At the transition-state theory on rev-vdW-DF2//r2SCAN+rVV10 level, the reaction N-H* + HfCp(OMe)3 → N-Hf(C5H5)(OMe)2* + MeOH (HfCp(OMe)3 = (cyclopentadienyl)trimethoxohafnium) at a full inhibitor layer of acetic acid (bound by AcOH + NH2* → C2H3O2* + NH3; 4.3 per nm²), less one molecule per cell, on amorphous Si₃N₄, surface groups: 4.3 NH₂/nm² + 4.3 NH/nm² (in-plane cell area 1.16 nm², pressure of the gas 10 Pa) (remark: not checked against measurements; its edge-sharing tetrahedra may be unusually reactive; one patch of a glass that a learned potential made; the slab has a lower form; with estimated vibrations) shows an Arrhenius activation energy of the reaction from the adsorbed state at 250 °C of 1.00 eV, a lg(k/s⁻¹) for the reaction starting from the adsorbed state, 250 °C of -1.7, a base-10 logarithm of the reverse rate coefficient in s⁻¹ at 250 °C of 11.1 and a log10 of the reaction probability at 250 °C of -12.9.

According to ωB97X-D3(BJ), the reactant complex of the gas-phase reaction HfCpCl3 + HOSiH2OSiH2OH → Hf(OSiH2OSiH2OH)Cl3 + CpH (singlet; second reactant: a molecular model of a pair of neighbouring silanols; surface modeled: silica) has an entropy relative to the separated reactants at 298 K and 1 bar of -233.6 J/(mol K), a r(Hf–O) for the extra bond linking the two reactants of 2.34 Å, a Mayer bond order of the additional Hf–O bond between the two reactants of 0.34 and an overall charge on the first reactant's atoms by Hirshfeld (stockholder) partitioning of -0.21 e.

According to HSE06 (partly with r2SCAN force constants) + T-matrix and Boltzmann transport, Mn on Al's site in alpha-Al2O3 (R-3c) (charge +1, 3 unpaired electrons, no free-carrier scattering, 1e20 defects/cm³) (remark: the same calculation in r2SCAN missed its lab check on dopants that give free carriers; the defect's scattering is probably a little low; leaves out scattering by the defect's spin or reorientation) has a mean defect-induced phonon scattering rate at 2 THz of 0.15 ns⁻¹, a mean defect-induced phonon scattering rate at 3 THz of 0.92 ns⁻¹, a mean defect-induced phonon scattering rate at 4 THz of 3.5 ns⁻¹, a mean defect-induced phonon scattering rate at 6 THz of 33 ns⁻¹, a mean defect-induced phonon scattering rate at 8 THz of 62 ns⁻¹ and a mean defect-induced phonon scattering rate at 12 THz of 69 ns⁻¹.

According to PBEsol on HSE06 geometries, a defect pair of a C vacancy defect and a F-for-C substitution in 4H-SiC (P6₃mc, hexagonal) (4H polytype, charge 0, spin 1/2, on the quasi-cubic site of C and the quasi-cubic site of C, about C1 symmetry, nucleus: Si with 3 C at 1.83 to 1.86 Å, with the most spin) has a ∫(ρ↑ − ρ↓) dV over the atom's Voronoi cell of 0.363 electrons.

At the r²SCAN level, F in an interstitial position in zinc-blende GeSi (F-43m, cubic) (ordered host, defect in charge state -1) shows an on-site force constant of F along the softest direction of 4.0 eV/Å², an on-site force constant of F along the intermediate principal axis of 4.0 eV/Å² and an on-site IFC of F (stiffest axis) of 5.7 eV/Å².

According to transition-state theory on rev-vdW-DF2//r2SCAN+rVV10, the reaction O-H* + HfCl4 → O-HfCl3* + HCl at a full inhibitor layer of (dimethylamino)trimethylsilane (bound by SiMe3(NMe2) + H* → SiC3H9* + C2H7N; 2.8 per nm²), less one molecule per cell, on Cu₂O(100) model of the Cu native oxide, with 5.6 bridging OH sites per nm² (in-plane cell area 1.43 nm², pressure of the gas 10 Pa) (remark: not checked against measurements; with estimated vibrations) has a log10 of the net rate per site in s⁻¹ at 150 °C, ignoring competing reactions of 0.4, a log10 of the net rate per site in s⁻¹ at 250 °C, ignoring competing reactions of 1.8 and a log10 of the net rate per site in s⁻¹ at 350 °C, ignoring competing reactions of 1.4.

According to r2SCAN+rVV10, Cu_2 on NH-terminated TiN(111), NH filling every site of the next N layer (lowest-energy isomer identified, without surface reaction) (remark: this method missed its lab check; an idealized termination) has a binding energy per atom relative to isolated adatoms (positive = bound) of 0.05 eV, an adatom detachment energy (one atom, final state an isolated adatom) of 0.10 eV, an energy per atom relative to the bulk metal of 2.01 eV and an E_bind per atom, free-atom reference (positive = stable) of 2.13 eV.

At the HSE06 level, oxygen vacancy in amorphous In–Ga–O (In:Ga = 2:1) (remark: a learned potential made the glass; not checked against measurements; the RPA puts such levels lower in energy; leaves out sites that trap nothing; some of its traps are shallow in r2SCAN, and may ionise in a larger cell) shows a SD of the (+2/0) CTL over sites of 0.32 eV, a site-to-site variation (standard deviation) of the +2/0 level, after any energetically favourable hop at each charge of 0.28 eV and a σ of the (+2/0) transition level over sites, same site for both charge states of 0.35 eV.

At the optB88-vdW//rev-vdW-DF2 level, the reaction Mo(cyclo[C(CH2)CHCHCHCHCH])(PhMe)* → Mo(PhMe)* + cyclo[C(CH2)CHCHCHCHCH]* on Mo(110) (remark: this method puts whole depositions too far uphill) shows a ΔEr (each adsorbed species calculated separately) of -0.63 eV.

At the ωB97M-V//ωB97X-D3(BJ) level, gaseous Si(iPr)Cl3 (name: trichloro(isopropyl)silane) shows a Cl(3p) character of the attached electron's orbital at the anion's equilibrium geometry of 34 %, a Si(3p) character of the attached electron's orbital at the anion's equilibrium geometry of 32 %, a Si(3s) character of the attached electron's orbital at the anion's equilibrium geometry of 24 %, an excess-electron orbital weight outside the occupied free-atom shells (relaxed anion) of 4 % and an rms radius of the anion orbital holding the extra electron after geometry relaxation of 2.1 Å.

At the r2SCAN on r2SCAN+rVV10 geometries level, Y on the Al site at the 180° domain boundary on the (21-30) plane in wurtzite AlN (IDB*, kink density 1 per 2.5 cells, wall displacement via kink migration, charge 0, wall coverage one defect per 82 Å²) (remark: not checked against measurements) shows a defect binding energy at the domain wall, where positive values favor binding of 0.062 eV and a defect energy offset between the two domains, magnitude of 0.000 eV.

According to transition-state theory on HSE06-D3(BJ)//r2SCAN+rVV10, SnCl4 adsorbed on amorphous Si₂N₂O surface terminated with 1.7 NH₂, 3.4 OH and 3.4 NH groups per nm² (in-plane cell area 1.18 nm², pressure of the gas 10 Pa) (remark: not checked against measurements; one patch of a glass that a learned potential made; the slab has a lower form) has a log₁₀ of the equilibrium fractional surface coverage of the undissociated molecule at 250 °C, reactions excluded of -2.3.

According to r2SCAN+rVV10, Si(100)-(2×1), with one H on each dimer atom, after replacing 5.1 H per nm² by I (1.18 nm² cell) (remark: this method missed its lab check on level shifts) has a vacuum level shift relative to the unmodified surface, referenced to the electrostatic potential deep in the slab of 0.53 eV.

According to HSE06 ΔSCF on r2SCAN geometries, a Zn atom (with a share of the trapped electrons; neighbours O at 2.00, 2.02 and 2.05 Å; nearest metal Zn at 2.51 Å; 1.75 Å from the defect) at an O vacancy (charge 0; the missing O was bonded to 1 Ga and 3 Zn; nearest metals Zn at 1.7 Å, Zn at 1.8 Å, Ga at 1.8 Å, Zn at 2.6 Å and In at 3.4 Å) in amorphous form of InGaZnO₄ (remark: not checked against measurements; a learned potential made the glass) has a XPS chemical shift ΔEb of the Zn 2p level relative to its mean in the defect-free film of 0.16 eV.

At the rev-vdW-DF2 level, the surface dissociation step C₂H₂(ad) → 2 CH(ad) on IrAl(110), Al/Ir termination (remark: this method missed its lab check) shows an activation energy (Ea) relative to the adsorbed reactant state of 1.97 eV and a transition-state energy referenced to the vapor-phase reactant of -0.78 eV.

At the RPBE//rev-vdW-DF2 level, the SiHF₂* → SiHF* + F* step on ruthenium/silicon-terminated CsCl-type RuSi(110) (remark: not checked against measurements) shows a ΔEr (each adsorbed species calculated separately) of 0.90 eV.

According to r2SCAN+rVV10, wurtzite GaN with Sc on 50% of the cation sites ((0001) film at +3% biaxial strain, one quasi-random Ga24Sc24N48 cell, uniform polarization reversal through the layered hexagonal structure) has a VTS per cation of 23.92 Å3, an axial ratio c/a at the transition state of 1.306 and a theoretical band gap Eg (at the transition state) of 1.73 eV.

According to HSE06, one added water molecule (whole or as two hydroxyls) in amorphous In-Zn oxide (In:Zn = 1:2) (at a site beside a void where it rests at charge 0 as two hydroxyls, with O bonded to Zn at 2.02 Å, In at 2.15 Å, In at 2.26 Å, and O bonded to Zn at 2.01 Å, Zn at 2.04 Å, In at 2.16 Å) (remark: a learned potential made the glass; not checked against measurements, and a related check on crystals missed; one site in one model) has a reaction energy for dissociation of the molecule into two hydroxyls of -0.67 eV.

At the B3LYP-D4/C-PCM with no outer waters level, [Hg(C₂H₃N₃)(OH)(H₂O)]+ (solvent: water) (T-shaped, singlet, ligand bound by 1 ring N, protonated at ring N; ligand, in any protonation state: 1,2,4-triazole) shows a Hg–N(ring) distance of 2.066 Å, a Hg–O(hydroxide) bond distance of 1.996 Å and a Hg–O(H2O) bond length of 2.719 Å.

At the r²SCAN level, an O atom (bonded to 4 In; 3.30 Å from the defect) at an O vacancy (charge 0; the missing O was bonded to 1 In and 3 Zn; nearest metals In at 1.5 Å, Zn at 1.7 Å, Zn at 2.4 Å, Zn at 2.4 Å and In at 3.4 Å) in amorphous In-Zn oxide (In:Zn = 1:1) (remark: such values missed their lab check; a learned potential made the glass) shows a ¹⁷O quadrupolar coupling constant C_Q of -2.00 MHz and a ηQ of 0.29.

According to transition-state theory on rev-vdW-DF2//r2SCAN+rVV10 (no better than guessing on published processes), the initial uptake of bis(tert-butylimido)bis(dimethylamido)molybdenum after the inhibitor (dimethylamino)trimethylsilane (100 Pa; a full layer wherever it stays) on bare Mo(110) versus amorphous Si3N4 with 4.3 NH2 and 4.3 NH per nm² (precursor at 10 Pa) (remark: this method missed its lab check on sticking probabilities; first steps on ideal surfaces, not a film's selectivity; one patch of a glass that a learned potential made; the limits are for a further step that takes 1 s or no time; the slab has a lower form; this approach missed its lab check on selectivity; uptake on Mo(110) may be too low) has a lower limit of log10 of the uptake-rate ratio Mo(110)/Si₃N₄ at 250 °C of -8.1, a lower limit of log10 of the uptake-rate ratio Mo(110)/Si₃N₄ at 350 °C of -9.1, an upper limit of log10 of the uptake rate on Mo(110) over that on Si₃N₄ at 250 °C of -7.0 and an upper limit of log10 of the uptake rate on Mo(110) over that on Si₃N₄ at 350 °C of -6.0.

According to r2SCAN-D4//ωB97X-D3(BJ), gaseous NiO⁻ (quartet, anion of: nickel monoxide) (remark: the doublet is spin-contaminated, so the true gap may differ much; a ground state's spin is unsure) has a ΔEel(quartet → doublet) of 0.13 eV.

According to r2SCAN+rVV10, an N atom (bonded to 2 C and Hf) of intact adsorbed Hf(NEtMe)4 on adsorbate-free CoSi₂(111) cut to expose an intact Si-Co-Si sandwich layer (θ = 0.91 nm⁻²) has a d_min(N–C) of 1.45 Å, a longest N–C bond length of 1.46 Å, an internuclear distance of the nitrogen-hafnium bond of 2.09 Å and a height above the topmost non-hydrogen atom of the adsorbate-free surface of 3.9 Å.

According to HSE06-D3//r2SCAN+rVV10, atomic F adsorbed on amorphous HfO2 with 6.7 F per nm² (θ = 0.84 nm⁻²) (remark: not checked against measurements; one small patch, and a learned potential made the glass; the surface is metastable, as it has a lower form) has an E_ads (negative for stable adsorption) of -2.55 eV and an energy of adsorption from half an isolated F₂ molecule of -1.78 eV.

According to scalar-relativistic r2SCAN, an isolated system of one neutral selenium atom and one neutral bromine atom (CM-frame energies, classical scattering off the repulsive wall of the lowest electronic state found) (remark: not checked against measurements) has a momentum-transfer cross section at 100 eV of 4.35 Å², a momentum-transfer cross section at 300 eV of 2.65 Å², a momentum-transfer cross section at 1000 eV of 1.43 Å² and a momentum-transfer cross section at 3000 eV of 0.750 Å².

At the r2SCAN on r2SCAN+rVV10 geometries level, a C atom (bonded to 2 H and O, and to Ir of the surface) of intact adsorbed HCHO on clean Ir(111) surface (θ = 0.98 nm⁻²) (remark: at best metastable, as a reacted form is lower) shows an initial-state Bader charge of C (no core hole) of 0.32 e, a QTAIM charge of C in the presence of the core hole, including the hole's charge of -0.54 e and a core-hole-induced increase in the adsorbate's Bader electron count (overestimates CT) of 0.81.

According to transition-state theory on HSE06-D3(BJ)//r2SCAN+rVV10, the reaction [C2H3O2]* + Hf(NMe2)4 → NMe2* + [C2H3O2]Hf(NMe2)3* (Hf(NMe2)4 = tetrakis(dimethylamido)hafnium) at a full inhibitor layer of acetic acid (bound by AcOH + OH* → C2H3O2* + H2O; 4.1 per nm²) on a-TiO₂ slab with 4.1 surface OH per nm² (in-plane cell area 1.46 nm², pressure of the gas 10 Pa) (remark: not checked against measurements; a higher saddle may lie on the way; an unconfirmed saddle; in the adsorbed product the ligand only bridges to the surface; one patch of a glass that a learned potential made; with estimated vibrations) has a base-10 logarithm of the reverse rate coefficient in s⁻¹ at 250 °C of 8.7.

At the ωB97X-D3(BJ) level, the exchange reaction TiF₄(g) + Al(C₂H₅)₃(g) → Ti(C₂H₅)F₃(g) + Al(C₂H₅)₂F(g) shows a Ti–F interatomic distance for the bond that reacts in the first reactant of 1.74 Å, a Mayer bond order of the reacting Ti-F bond in the first reactant of 0.98, a Hirshfeld stockholder charge of the first reactant's titanium atom of 0.84 e, a length of the reacting Al–C bond in the second reactant of 1.96 Å, a Mayer bond order of the reacting Al-C bond in the second reactant of 1.03 and a q_Hirshfeld(Al) in reactant 2 of 0.57 e.

According to transition-state theory on rev-vdW-DF2//r2SCAN+rVV10, the reaction O-H* + Hf(NMe2)4 → O-Hf(NMe2)3* + HNMe2 (Hf(NMe2)4 = tetrakis(dimethylamido)hafnium) at a full inhibitor layer of acetic acid (bound by AcOH + OH* → C2H3O2* + H2O; 0.7 per nm²) on methylated amorphous SiO₂ with 2.8 Si-CH₃/nm² and 1.4 OH/nm² (model of SiOCH) (in-plane cell area 1.45 nm², pressure of the gas 10 Pa) (remark: not checked against measurements; from a constrained structure, not a true saddle; one patch of a glass that a learned potential made; the slab may have a lower form; the top may be a constrained point on the way into the layer; with estimated vibrations) has a log10 of the net rate per site in s⁻¹ at 150 °C, ignoring competing reactions of -4.4, a log10 of the net rate per site in s⁻¹ at 250 °C, ignoring competing reactions of -4.6 and a log10 of the net rate per site in s⁻¹ at 350 °C, ignoring competing reactions of -4.7.

At the r2SCAN on r2SCAN+rVV10 geometries level, one CO2 molecule in porous organosilicate glass (SiCOH) with a CH3:Si ratio of 2:3 (Si₂₇C₁₈O₄₅H₅₄ model) (bottleneck of one cell, d(center–nearest atom) = 2.39 Å in the unperturbed host, guest–host d_min = 2.54 Å for O···H) (remark: not checked against measurements; the glass is a bond-switching model; the gas only turns or shifts at the saddle; a lower path may be missing; the top is approximate, as no saddle converged) shows a percolation barrier for permeation through the glass, measured from the free gas of -0.04 eV and a migration barrier from the lowest-energy site to the highest saddle point on the most favorable path through the glass of 0.14 eV.

At the rev-vdW-DF2 level, N substituted for one Mo atom 0.1 Å beneath the Mo/Si-terminated tetragonal MoSi₂(110) surface (optimized geometry has N off its nominal site) (remark: metastable, as the impurity lies over 1 eV lower away from the site) shows a height of N relative to the top atomic plane of the clean surface of 0.08 Å, an off-site displacement of N of 1.36 Å, a closest nitrogen–silicon contact distance of 1.77 Å, an atoms-in-molecules (AIM) charge of nitrogen of -2.12 e and a greatest distance moved by a host atom of 0.50 Å.

According to PW6B95-D3(BJ)//ωB97X-D3(BJ), the gas-phase abstraction Co(tmeda)Cl2 + H → Co(CH3N(CH2)CH2CH2N(CH3)CH3)Cl2 + H2 (tmeda: tetramethylethylenediamine) (remark: the same calculation in ωB97M-V missed its lab check on activation energies; spin-contaminated) has a ΔH‡(298 K) relative to separated reactants on the triplet surface of 48.4 kJ mol⁻¹.